Simulation summary

Task: estimate the HSE06@PBE result for Ge2SiN4 (Pm).
Answer: computed minimum vertical band gap 4.425 eV